Computed values

Al₃Co₂(101̄1) [R3̄m], 9.4-Å-thick slab / r²SCAN+rVV10 (remark: doubtful: it includes the strain energy of another functional's geometry) / γ_surf: 1.7 J/m²
CrN₅Nb₄(100) [I4/m], 10.3-Å-thick slab / HSE06 (remark: doubtful: it includes the strain energy of another functional's geometry) / γ_surf: 1.8 J/m²